Simulation summary

## CaSb$_3$ (C2/m), neutral Sb self-interstitial ($\mathrm{Sb_{i}}$), Sb-rich limit, 32-atom supercell
DFT-HSE06 results
remark: doubtful: it includes the strain energy of another functional's geometry
formation enthalpy: 1.6 eV

## PbSnS$_2$ (R-3m), neutral Sn monovacancy ($\mathrm{V_{Sn}}$), 32-atom host supercell, chemical potentials taken from the elemental phases
r2SCAN+rVV10 results
formation enthalpy: 0.8 eV

## Sc$_2$MnRh$_3$(010) (Cmmm), 19.7 Å thick film
optB88-vdW results
net magnetic moment μ: 0.7 μB/atom

## SrNi$_4$In$_2$ (I4/mcm), Pb-on-In substitution ($\mathrm{Pb_{In}}$), on 1 of 8 sublattice sites
DFT-HSE06 results
electronic density of states near the Fermi level (within about 0.4 eV): 0.547 states/eV per atom